DFT results

Crystal & Space group & Case & Functional & Remark & Result \\
\hline
ZrHf3C2N2 & No. 160 & (11-20) slab, slab thickness = 4.8 Å & DFT (PBEsol) & - & near-Fermi-level density of states (DOS, window half-width ≈ 0.2 eV) 0.390 states/eV per atom \\
MnCaSb2 & No. 129 & (101) slab, slab thickness = 11.9 Å & optB86b-vdW & not the ground state & near-Fermi-level density of states (DOS, window half-width ≈ 0.2 eV) 0.573 states/eV per atom; degree of spin polarisation around E_F -14.67 %; maximum atom-resolved spin moment 2.754 Bohr magnetons \\
Ir8Nb & No. 139 & (110) slab, slab thickness = 5.8 Å & hybrid DFT (HSE06) & - & near-Fermi-level density of states (DOS, window half-width ≈ 0.2 eV) 0.837 states/eV per atom \\
RhMn3 & - & slab model of the (111) surface, slab thickness of about 8 Å & BLYP & - & near-Fermi-level density of states (DOS, window half-width ≈ 0.2 eV) 1.362 states/eV per atom \\
Rh2Ti2Y & No. 139 & - & optB86b-vdW & - & near-Fermi-level density of states (DOS, window half-width ≈ 0.2 eV) 1.000 states/eV per atom \\
Al3CuY2 & No. 156 & - & DFT (PBEsol) & - & near-Fermi-level density of states (DOS, window half-width ≈ 0.2 eV) 0.488 states/eV per atom; Voigt–Reuss–Hill shear modulus 54.66 GPa; Hill-averaged Young's modulus 133.3 GPa; C11 161.1 GPa; C12 55.92 GPa; C13 50.23 GPa \\
TiCoGeSi & Pmn21 & (100) surface, 3.8 Å film & DFT (r2SCAN) & - & near-Fermi-level density of states (DOS, window half-width ≈ 0.2 eV) 1.046 states/eV per atom \\
IrRuSrSi2 & No. 119 & (100) slab, slab thickness = 6.2 Å & DFT (r2SCAN) & - & near-Fermi-level density of states (DOS, window half-width ≈ 0.2 eV) 0.534 states/eV per atom \\
Mo2Ta5 & - & slab model of the (0001) surface, parent-cubic {111} orientation, thickness of about 13 Å, with replacement of the outermost tantalum by vanadium & MS0 & - & near-Fermi-level density of states (DOS, window half-width ≈ 0.2 eV) 0.920 states/eV per atom; degree of spin polarisation around E_F 12.47 %; maximum atom-resolved spin moment 2.047 Bohr magnetons \\
PtRhW & No. 44 & (010) slab, slab thickness = 9.7 Å & r²SCAN+SOC & - & near-Fermi-level density of states (DOS, window half-width ≈ 0.2 eV) 0.967 states/eV per atom \\
Co2TiSi & - & slab model of the (110) surface, thickness ~8 Å, Rh replacing the outermost Co atoms & DFT (PBEsol) & doubtful & near-Fermi-level density of states (DOS, window half-width ≈ 0.2 eV) 0.655 states/eV per atom; maximum atom-resolved spin moment 0.634 Bohr magnetons \\
PtPdSi & Amm2 & (010) surface, 9.3 Å film & DFT (PBEsol) & - & near-Fermi-level density of states (DOS, window half-width ≈ 0.2 eV) 0.278 states/eV per atom \\
2H-TaS2 & P63/mmc & sheet, 1 layer & r²SCAN+D3(BJ) & doubtful: the average over energy may be far from the value at the Fermi level itself, and can even change the other way & near-Fermi-level density of states (DOS, window half-width ≈ 0.2 eV) 0.759 states/eV per atom \\
Hf2RuGe2 & P4/mbm & (100) surface, 12.8 Å film & hybrid DFT (HSE06) & - & near-Fermi-level density of states (DOS, window half-width ≈ 0.2 eV) 0.417 states/eV per atom \\
Pd5Te & No. 12 & (010) slab, slab thickness = 7.9 Å & HSEsol & - & near-Fermi-level density of states (DOS, window half-width ≈ 0.2 eV) 0.434 states/eV per atom \\
Cu3Ca2O5 & No. 65 & (100) slab, slab thickness = 5.8 Å & hybrid DFT (HSE06) & - & near-Fermi-level density of states (DOS, window half-width ≈ 0.2 eV) 0.175 states/eV per atom \\
Mo2V7 & No. 12 & (100) slab, slab thickness = 17.9 Å & HISS & - & near-Fermi-level density of states (DOS, window half-width ≈ 0.2 eV) 0.780 states/eV per atom \\
Al5Co2Ta & No. 139 & (100) slab, slab thickness = 9.7 Å & DFT (PBEsol) & - & near-Fermi-level density of states (DOS, window half-width ≈ 0.2 eV) 0.568 states/eV per atom; degree of spin polarisation around E_F -12.56 %; maximum atom-resolved spin moment 0.549 Bohr magnetons \\
Sn2AgSe3 & No. 71 & (010) slab, slab thickness = 5.7 Å & DFT (PBEsol) & doubtful & near-Fermi-level density of states (DOS, window half-width ≈ 0.2 eV) 0.401 states/eV per atom \\
RhNbSb & No. 216 & (110) slab, slab thickness = 6.5 Å & hybrid DFT (HSE06) & - & near-Fermi-level density of states (DOS, window half-width ≈ 0.2 eV) 0.202 states/eV per atom; degree of spin polarisation around E_F -79.65 %; maximum atom-resolved spin moment 0.252 Bohr magnetons \\
ZnPtSr2 & No. 38 & - & DFT (r2SCAN) & - & near-Fermi-level density of states (DOS, window half-width ≈ 0.2 eV) 0.531 states/eV per atom; mean Fermi speed 4.691 10⁵ m/s \\
LaBaTe2 & No. 166 & (10-10) slab, slab thickness = 8.0 Å & DFT (PBEsol) & - & near-Fermi-level density of states (DOS, window half-width ≈ 0.2 eV) 0.914 states/eV per atom \\
Cu2Ru3O8 & C2/m & (100) surface, 14.1 Å film & DFT-LDA & - & near-Fermi-level density of states (DOS, window half-width ≈ 0.2 eV) 0.685 states/eV per atom; degree of spin polarisation around E_F -23.79 %; maximum atom-resolved spin moment 0.742 Bohr magnetons \\
PdIr2Cr & No. 166 & - & MS-B86bl & - & near-Fermi-level density of states (DOS, window half-width ≈ 0.2 eV) 0.848 states/eV per atom; mean Fermi speed 4.977 10⁵ m/s \\
SnGa2Au2Sr & - & slab model of the (11-20) surface, thickness ~9 Å, Ag replacing the outermost Au atoms & DFT (PBEsol) & doubtful & near-Fermi-level density of states (DOS, window half-width ≈ 0.2 eV) 0.371 states/eV per atom \\
PdRuAs & No. 216 & (110) slab, slab thickness = 10.1 Å & GAM & - & near-Fermi-level density of states (DOS, window half-width ≈ 0.2 eV) 0.649 states/eV per atom \\
Ir2TaScCa & - & slab model of the (100) surface, thickness ~9 Å, Rh replacing the outermost Ir atoms & DFT-LDA & - & near-Fermi-level density of states (DOS, window half-width ≈ 0.2 eV) 0.848 states/eV per atom; maximum atom-resolved spin moment 0.003 Bohr magnetons \\
Mn5Al & Cmmm & (100) surface, 3.9 Å film & PBEsol+SOC & doubtful & near-Fermi-level density of states (DOS, window half-width ≈ 0.2 eV) 1.624 states/eV per atom; maximum atom-resolved spin moment 2.145 Bohr magnetons; magnitude of the largest atomic orbital magnetic moment 0.010 Bohr magnetons \\
Co4Cu3 & R-3m & (11-20) surface, 6.2 Å film & DFT (PBEsol) & - & near-Fermi-level density of states (DOS, window half-width ≈ 0.2 eV) 0.874 states/eV per atom; degree of spin polarisation around E_F -57.95 %; maximum atom-resolved spin moment 1.851 Bohr magnetons \\
RbWCl6 & R-3m & (11-20) surface, 4.7 Å film & hybrid DFT (HSE06) & - & near-Fermi-level density of states (DOS, window half-width ≈ 0.2 eV) 0.698 states/eV per atom \\
TcK2Cl6 & - & slab model of the (111) surface, slab thickness of about 11 Å & vdW-DF3-opt1 & - & near-Fermi-level density of states (DOS, window half-width ≈ 0.2 eV) 1.298 states/eV per atom \\
PdLaSb2 & No. 129 & (100) slab, slab thickness = 9.0 Å & DFT (r2SCAN) & - & near-Fermi-level density of states (DOS, window half-width ≈ 0.2 eV) 0.663 states/eV per atom \\